DFT results

At the DFT (LDA) level, AlIn2PAs2 (Cm) (pressurized to 1.5 GPa) shows a volume of 24.3 A^3/atom. According to SevenNet-0 (machine-learned potential), Ge3C (C2/m) (under biaxial strain of +1% in the (010) plane) has a volume of 17.6 A^3/atom. According to MACE-MPA-0 (machine-learned potential), Ti2LaKO6 (Amm2) (pressurized to 8 GPa) has a volume of 11.7 A^3/atom. At the MACE-MPA-0 (machine-learned potential) level, CrSiO4 (Cmmm) shows a volume of 9.0 A^3/atom. According to DFT-PBE, AlSc4N5 (C2/m) has a volume of 11.0 A^3/atom. According to PET-MAD-S 1.6 (machine-learned potential), CuGaW2O8 (C2/c) (-1% biaxial strain in the (100) plane) has a volume of 10.6 A^3/atom. According to EAM (force field), TiTaCo6 (P4/mmm) (+1% uniaxial strain along [100]) has a volume of 12.5 A^3/atom. According to DFT-PBE, Ti5TaC4 (P3m1) has a volume of 12.5 A^3/atom.